Calculated properties

Formula & Symmetry & Theory & Computed smallest direct gap [eV] \\
\hline
ordered In0.5Al0.5Se & P-1, triclinic & HISS & 1.480 \\